Simulation summary

SiHN(C(CH3)(NCH3))(CH3) adsorbed on Si-terminated CoSi2(111) was studied in RPBE//rev-vdW-DF2 (remark: the same calculation in rev-vdW-DF2 missed its lab check), where its ΔEf [CH4(g)/NH3(g)/SiH4(g)/H2(g) reference] equals 4.56 eV.
N on O's site in amorphous In-Ga-Zn oxide (In:Ga:Zn = 2:1:1) (at an O site originally bonded to Ga at 1.87 Å, In at 2.05 Å, In at 2.14 Å, Fermi level at the conduction band minimum, against ½N2 and ½O2) was studied in hybrid DFT (HSE06) (remark: a learned potential made the glass; not checked against measurements, and a related check on crystals missed; one site in one model), where its defect formation energy, q = +1 equals 5.88 eV and its defect formation energy, q = -1 equals 4.20 eV.